formula	space group	functional	average volume per atom [Å³ per atom]
tetragonal Ti3W2Ru	P4/mmm	optB88-vdW	15
orthorhombic BaSrCdAs2	Cmc2_1	DFT (r2SCAN)	31
trigonal Mg3Hg2ZnS6	P3m1	MS0	23
tetragonal NbCu4	I4/m	DFT (r2SCAN)	13